4H-SiC in P63mc, Cu on Si's site, 4H polytype, charge 0, spin 3/2, on the hexagonal site of Si, about C3v symmetry, nucleus: C with 4 Si at 1.88 to 1.89 Å, 4.75 Å from the atom with the most spin, mean of 3 alike / PBEsol on HSE06 geometries / isotropic ¹³C hyperfine coupling constant: 3.43 MHz / ¹³C anisotropic hyperfine parameter b (A∥ = a + 2b): 1.31 MHz / Voronoi spin population of the atom: 0.037 electrons